First-principles data

| Crystal | System | Method | Remark | Result |
|---|---|---|---|---|
| acetylacetone (enol) adsorbed on bare anatase TiO2(001) | intact molecule, surface coverage 0.78 nm^-2 | ωB97M-V//r2SCAN+rVV10 | the real surface's reconstruction is left out; the surface is metastable, as it has a lower form; at best metastable, as a reacted form is lower in r2SCAN+rVV10; a bond of the surface opens | adsorption energy (negative if bound) -2.47 eV |
| the aqueous cleavage of the Si-N bond of Si(NH2)3-NH2 (a cluster model of silicon nitride) by HF | no further explicit waters, etchant at 1 mol/L, associative path | PBE0-D3(BJ)/SMD//B3LYP-D4 | this method missed its lab check; the change with temperature is unreliable; ωB97M-V's Si-N barriers are far below those from measured etch rates | log10 of the Eyring rate per bond in s⁻¹ (80 °C, 1 mol/L of etchant) 6.4 |
| 4H-SiC | Oᵢ–Si_C, C k-site, spin moment 0 μB at q = +2, 1 μB at q = +1, not the ground-state structure at q = +2 but a metastable one | HSE06 | one charge is never the lowest (negative U); such energies were too low in their lab check | vertical emission energy if radiative (electron capture at charge +2) 0.60 eV; vertical photoionization energy (electron release from charge +1) 2.98 eV; vertical emission energy if radiative (hole capture at charge +1) 0.16 eV; vertical photoionization energy (hole release from charge +2) 2.54 eV |
| Pb-alloyed RP Sr₄Ti₃O₁₀ (4 Sr → Pb per 2 f.u.) | lowest-energy arrangement found, stress-free, space group P1, axes of the ideal Ruddlesden-Popper cell with a ≤ b, single domain at 0 K, clamped strain | LDA | the same calculation in r2SCAN+rVV10 missed its lab check; the cell is polar, so this may be a frozen ferroelectric's response | lowest principal static permittivity 79.1; middle principal static permittivity 139; highest principal static permittivity 171 |
| amorphous Ga2O3 | reaction Ga-O + H2 → Ga-H + H-O of one molecule with one Ga-O bond, mean over 3 typical bonds | rev-vdW-DF2 on r2SCAN+rVV10 geometries | the same calculation in r2SCAN+rVV10 missed its lab check on reaction energies; a learned potential made the glass; the search is unsure in glasses with a metal; reducing the cations instead may be far more favourable; at some sites the attacked bond doesn't fully break | reaction energy (from the free gas and the empty glass, negative if favourable) 1.12 eV |
| (110)-oriented BaTiO₃/BaSnO₃ perovskite superlattice | 2 and 2 cation planes in turn, stress-free, space group Pma2, pseudocubic axes a ≤ b, single domain at 0 K and fixed strain | PBEsol | the same calculation in r2SCAN+rVV10 missed its lab check; the cell is polar, so this may be a frozen ferroelectric's response | mean static permittivity 42.4; static permittivity normal to the layers 36.3; static permittivity along a 52.3; static permittivity along b 52.3; static permittivity along c 22.6 |
| B1 CaO with 8 substitutional Ba on the Ca sublattice per 16-formula-unit supercell | one SQS realization, zero-stress geometry, s.g. P1, a ≤ b ≤ c in pseudocubic notation | r2SCAN+rVV10 | this method missed its lab check | soft-mode frequency along a 147 cm-1; soft-mode frequency along b 156 cm-1; soft-mode frequency along c 171 cm-1; soft-mode share of the ionic permittivity along a 0.08; soft-mode share of the ionic permittivity along b 0.15; soft-mode share of the ionic permittivity along c 0.10 |
| reaction Hf(CH3O)(MeCp)2(CH3)* → Hf(MeCp)2(CH3)* + CH3O* on Si-terminated HfSi(210) (axes b < c < a) | - | RPBE//rev-vdW-DF2 | DFT didn't follow the whole path; the reactant is unbound in this method, so this means little | activation barrier from the adsorbed reactant 0.44 eV |